DFT results

At the RPA@r2SCAN level, La2Ir (R-3m) (remark: doubtful: it includes the strain energy of another functional's geometry) shows a formation energy of -0.5 eV/atom.
At the PBEsol level, AlB3Sb4 (R3m) shows a formation energy of 0.4 eV/atom.
At the HSE06 level, Cd2Sn2HgTe5 (P-1) (P-1 order with 56% unlike pairs) (remark: doubtful: it includes the strain energy of another functional's geometry) shows a formation energy of -0.3 eV/atom.
At the MS-B86bl level, Nb2Co3Ir (R-3m) shows a formation energy of -0.2 eV/atom.
At the PBEsol level, RuPt4NiSi4 (Amm2) shows a formation energy of -0.6 eV/atom.
At the PBEsol level, Ti4Al2Sn5Ge (Cm) shows a formation energy of -0.3 eV/atom.
According to r2SCAN, TaWMo4RhIr (Pmm2) has a formation energy of -0.1 eV/atom.
According to HSE06, Pt2NiIrAl6 (P3m1) has a formation energy of -1.0 eV/atom.
At the r2SCAN level, BaBi2HfO6 (R3) shows a formation energy of -2.4 eV/atom.
According to r2SCAN, Mg2Y3 (P4/mmm) has a formation energy of -0.1 eV/atom.
According to LDA, Zr2SnSSe5 (Cm) (remark: doubtful: it includes the strain energy of another functional's geometry) has a formation energy of -1.0 eV/atom.
At the PBEsol level, CoPtSi2 (P2_1) shows a formation energy of -0.5 eV/atom.